Calculated properties

Calculations on NaO3 (P21) with mBEEF yield a density of electronic states g(E) within roughly 0.2 eV on either side of the Fermi level of 1.164 states/eV per atom.
Calculations on Zn4TeSe3 (P-43m, #215) with Stillinger-Weber (force field) yield an atomic volume of 24.3 Å3/atom.
Calculations on HfTiNi6 (P-6m2, #187) with PBEsol yield a polycrystalline shear modulus in the Voigt-Reuss-Hill approximation of 91.09 GPa, a polycrystalline Young's modulus (Hill) of 238.5 GPa, a C11 of 345.4 GPa, a C12 of 146.6 GPa, a C13 of 127.2 GPa and a C33 of 382.1 GPa.
Calculations on RbCsZn2As2 (P-3m1, #164) with SevenNet-l3i5 (machine-learned potential) yield a wavenumber of the lowest-lying optical phonon at the Brillouin zone centre (negative if imaginary) of 34.96 cm⁻¹.
Calculations on KLiSe (P-6m2, #187) with PBEsol yield a theoretical electronic band gap of 2.16 eV.
Calculations on ZnBAlS4 (I-4) with r2SCAN yield a formation energy from the elements of -0.91 eV atom⁻¹.
With r²SCAN+SOC, we obtain for WRh (Pmma, #51) (+1.2% biaxial strain parallel to (010)) an atomic volume of 14.9 Å3/atom.
Calculations on Be3HgZn2Te6 (P3m1, #156) with PBEsol yield a theoretical electronic band gap of 0.74 eV.
Calculations on Hf2Zr2CN3 (P3m1, #156) with PBEsol yield a formation energy from the elements of -1.60 eV atom⁻¹.
Calculations on Cu2ScInS3Te (P1, #1) with HSE06 yield an average electron effective mass of 0.32 mₑ.
Calculations on Al4P3As (Amm2, #38) (-1.5% biaxial strain parallel to (010)) with PBEsol (remark: without LO-TO splitting) yield a highest optical phonon frequency at Γ of 438 cm⁻¹.
Calculations on Sc2S2Se (R-3m, #166) with rVV10 (remark: without LO-TO splitting) yield a highest optical phonon frequency at Γ of 336 cm⁻¹.
With PET-OMAD-S+D3(BJ) (machine-learned potential), we obtain for GeSiC2 (R3m) (at 5 GPa) an atomic volume of 11.0 Å3/atom.
Calculations on In3BN2P2 (P-4m2) (+1.5% biaxial strain in the (001) plane, other dimensions held) with TM yield a density of electronic states g(E) within roughly 0.2 eV on either side of the Fermi level of 0.117 states/eV per atom, a strain energy Es of 5.111 meV per atom and a mean in-plane stress σ∥ (positive = tensile) of 3.437 GPa.
With r2SCAN, we obtain for LaBiAl2O6 (Imm2, #44) a formation energy from the elements of -2.93 eV atom⁻¹.
Calculations on RbK2ReO4 (I-4, #82) with HSE06+BSE yield a lowest direct exciton binding energy of 2.699 eV.
Calculations on SrLaLiSSe2 (Cmcm, #63) with PBEsol yield a vt (polycrystal) of 2.071 km/s and an elastic Debye temperature θD of 235.8 K.
With HSE06, we obtain for CaGa2O4 (Fd-3m, #227) a theoretical electronic band gap of 4.55 eV.
Calculations on LaIn2Al (P4/mmm, #123) with HSE06 yield a theoretical electronic band gap of 0.00 eV.
Calculations on CsRbHfBr4I2 (Cm) with HSE06 yield a theoretical electronic band gap of 3.71 eV.
Calculations on hexagonal Pd2Ge (+3% biaxial strain parallel to (0001)) with HSE06 (remark: without LO-TO splitting) yield a highest optical phonon frequency at Γ of 219 cm⁻¹.
Calculations on Hf4Cr (I4/m, #87) (fixed Hf4W cell) with LDA yield a density of electronic states g(E) within roughly 0.2 eV on either side of the Fermi level of 1.280 states/eV per atom.
Calculations on Mn3Pt2 (P4/mmm, #123) (uniaxially strained by +2% along [100]) with WC (remark: not the ground state; doubtful) yield a theoretical electronic band gap of 0.00 eV.
Calculations on ScZrZn2 (P4/mmm, #123) with PBEsol yield an elastic Debye temperature θD of 333.4 K.
Calculations on Pt3Te2Se4 (Cm, #8) with r²SCAN+D3(BJ) yield a mass per unit volume of 9.707 g/cm^3, a mean nearest-neighbour (NN) spacing of 2.560 angstrom, a cell length a of 12.27 angstrom, a lattice parameter b of 3.849 angstrom, a lattice constant c of 8.409 angstrom and an angle between the a and c axes of the conventional cell of 94.84 degrees.
With vdW-DF2, we obtain for Ba3Ti2O7 (Fmm2, #42) a theoretical Eg^dir of 2.580 eV.
With PET-OMat-S (machine-learned potential), we obtain for MnV3P2 (I4mm) an atomic volume of 12.7 Å3/atom.
Calculations on NiAl (P63/mmc, #194) with PBEsol (remark: without LO-TO splitting) yield a highest optical phonon frequency at Γ of 316 cm⁻¹.
With PET-OMAD-S (machine-learned potential), we obtain for CaLiAs (I4/mmm) an atomic volume of 21.1 Å3/atom.
Calculations on FeNiCu2 (I-4m2, #119) with r2SCAN yield a wavenumber of the lowest-lying optical phonon at the Brillouin zone centre (negative if imaginary) of 182.2 cm⁻¹.
With PBEsol, we obtain for Li2Ge2AsP (Pm, #6) a highest Γ-point phonon frequency of the simulation cell of 352.5 cm⁻¹.
With LAK, we obtain for Zr3RhGa5 (P-62m, #189) (remark: doubtful: it includes the strain energy of another functional's geometry) a formation energy from the elements of -0.72 eV atom⁻¹.